Simulation summary

formula	space group	functional	remark	calculated electron–hole binding energy counted in the optical gap E_opt [eV]
ZnBe4Se5	P2_1	the Wannier-Mott model (on r²SCAN's masses and permittivity)	by the Wannier-Mott model	0.14
Sc3IrS6	Fdd2	the Wannier-Mott model (on r²SCAN's masses and permittivity)	by the Wannier-Mott model	0.10
chalcopyrite lithium gallium telluride	I-42d	the Wannier-Mott model (on r²SCAN's masses and permittivity)	by the Wannier-Mott model	0.05
W2TeI2	Cmcm	the Wannier-Mott model (on r²SCAN's masses and permittivity)	by the Wannier-Mott model	0.03